First-principles data

formula	case	functional	remark	result
breaking of the Sn-O bond in a cluster model of SnO₂, Sn(OH)₃-OSn(OH)₃, on reaction with F⁻ in the aqueous phase	3 further explicit waters, etchant at 1 mol/L, a path on which the metal first binds the new group	r2SCAN-D4/SMD//B3LYP-D4	this method missed its lab check; the metal has fewer neighbors than in many solids, so may react far more easily than its film; the metal may hold too few waters; ωB97M-V's barriers on metals are below measured ones; forms with a further bridge, which can be much lower, were left out	ΔG‡(25 °C, largest rise from reactants or any earlier minimum) 48.7 kJ/mol; log10 of the per-bond transition state theory rate in s⁻¹ at 25 °C in 1 M etchant 4.3
Sn-N bond-breaking reaction in wet etching of an oxidized tin nitride surface (modeled as the cluster Sn(OH)₃-NHSn(OH)₃) by aqueous HF	3 further explicit waters, etchant at 1 mol/L, a path on which the metal first binds the new group	r2SCAN-D4/SMD//B3LYP-D4	this method missed its lab check; the metal has fewer neighbors than in many solids, so may react far more easily than its film; the metal may hold too few waters; ωB97M-V's barriers on metals are below measured ones; forms with a further bridge, which can be much lower, were left out	ΔG‡(25 °C, largest rise from reactants or any earlier minimum) 71.2 kJ/mol; log10 of the per-bond transition state theory rate in s⁻¹ at 25 °C in 1 M etchant 0.3
aqueous-phase scission of the aluminum–oxygen bond in AlF₂(H₂O)-OAl(OH)₂(H₂O) (a molecular model for Al₂O₃) by the HF₂⁻ ion	3 further explicit waters, etchant at 1 mol/L, a path on which the metal first binds the new group	PBE0-D3(BJ)/SMD//B3LYP-D4	this method missed its lab check; the metal has fewer neighbors than in many solids, so may react far more easily than its film; the metal may hold too few waters; ωB97M-V's barriers on metals are below measured ones; forms with a further bridge, which can be much lower, were left out	ΔG‡(25 °C, largest rise from reactants or any earlier minimum) 31.7 kJ/mol; log10 of the per-bond transition state theory rate in s⁻¹ at 25 °C in 1 M etchant 7.2
reaction of HF with the germanium silicate model compound GeF₃-OSi(OH)₃ to break the Ge–O bond under aqueous conditions	3 further explicit waters, etchant at 1 mol/L, associative path	ωB97M-V/C-PCM//B3LYP-D4	this method missed its lab check	ΔG‡(25 °C, largest rise from reactants or any earlier minimum) 49.8 kJ/mol; log10 of the per-bond transition state theory rate in s⁻¹ at 25 °C in 1 M etchant 4.1
aqueous cleavage of the Si-O bond of Si(CH3)(OH)2-OH (a cluster model of a low-k organosilicate) by OH⁻	3 further explicit waters, etchant at 1 mol/L, associative path	ωB97M-V/SMD//B3LYP-D4	this method missed its lab check	ΔG‡(25 °C, largest rise from reactants or any earlier minimum) 48.5 kJ/mol; log10 of the per-bond transition state theory rate in s⁻¹ at 25 °C in 1 M etchant 4.3; log k2 (Eyring, per bond, k2 in M⁻¹ s⁻¹, 25 °C, infinite dilution) 4.3
aqueous oxidation of the Si-H bond of Si(SiH₃)₂(OH)-H (a cluster model of silicon) by H₂O₂ with NH₃	3 further explicit waters, etchant at 1 mol/L, its parts already together, multistep oxidation	LC-ωPBE-D3(BJ)/SMD//B3LYP-D4	this method missed its lab check	ΔG‡(25 °C, largest rise from reactants or any earlier minimum) 121.0 kJ/mol; per-bond log10 TST rate (rate in s⁻¹) for 1 M preassociated etchant at T = 25 °C -8.4
aqueous-phase scission of the indium–phosphorus bond in In(OH)₂(H₂O)-PH₂ (a molecular model for InP) by the OH⁻ ion	2 further explicit waters, etchant at 1 mol/L, hydrolysis	ωB97M-V/C-PCM//B3LYP-D4	this method missed its lab check; the metal has fewer neighbors than in many solids, so may react far more easily than its film; the metal may hold too few waters; ωB97M-V's barriers on metals are below measured ones	ΔG‡(25 °C, largest rise from reactants or any earlier minimum) 108.7 kJ/mol; log10 of the per-bond transition state theory rate in s⁻¹ at 25 °C in 1 M etchant -6.3
aqueous cleavage of the Si-O bond of Si(OH)3-OAl(OH)3⁻ (a cluster model of a silicate of Al) by F⁻	3 further explicit waters, etchant at 1 mol/L, associative path	LC-ωPBE-D3(BJ)/SMD//B3LYP-D4	this method missed its lab check; continuum solvation is poor at so high a charge; the metal has fewer neighbors than in many solids, so may react far more easily than its film; the metal may hold too few waters; forms with a further bridge, which can be much lower, were left out	ΔG‡(25 °C, largest rise from reactants or any earlier minimum) 101.3 kJ/mol; log10 of the per-bond transition state theory rate in s⁻¹ at 25 °C in 1 M etchant -5.0
aqueous Si(OSiH₃)F₂-OSiH₃ + H₃PO₄ reaction (Si–O cleavage, SiO₂ cluster model)	6 further explicit waters, etchant at 1 mol/L, associative path	ωB97M-V/SMD//B3LYP-D4	this method missed its lab check	ΔG‡(25 °C, largest rise from reactants or any earlier minimum) 66.9 kJ/mol; log10 of the per-bond transition state theory rate in s⁻¹ at 25 °C in 1 M etchant 1.1; log k2 (Eyring, per bond, k2 in M⁻¹ s⁻¹, 25 °C, infinite dilution) 1.1
Ge–Ge bond scission in GeH(GeH₃)(OH)-GeH₃ (Ge cluster model) by aqueous HF₂⁻ in the presence of NH₄⁺	3 further explicit waters, etchant at 1 mol/L, its parts already together, direct path with no adduct	LC-ωPBE-D3(BJ)/SMD//B3LYP-D4	this method missed its lab check; a lower path may exist; ωB97M-V's barriers for Ge and SiGe are far above those from measured etch rates	ΔG‡(25 °C, largest rise from reactants or any earlier minimum) 153.1 kJ/mol; per-bond log10 TST rate (rate in s⁻¹) for 1 M preassociated etchant at T = 25 °C -14.0
splitting of the silicon model compound SiH₂(SiH₃)-SiH₃ at the Si-Si bond by the HF₂⁻ anion in water	2 further explicit waters, etchant at 1 mol/L, an alternative to the lowest path found, associative path	ωB97M-V/C-PCM//B3LYP-D4	this method missed its lab check	ΔG‡(25 °C, largest rise from reactants or any earlier minimum) 108.1 kJ/mol
aqueous cleavage of the Si-O bond of Si(OH)3-OC(O)CH3 (a cluster model of deposited SiO2) by water	3 further explicit waters, in pure water, associative path	LC-ωPBE-D3(BJ)/SMD//B3LYP-D4	this method missed its lab check; rough, as its top isn't a saddle	ΔG‡(25 °C, largest rise from reactants or any earlier minimum) 43.5 kJ/mol; log10(k_Eyring/s⁻¹) per bond at 25 °C in pure water 5.2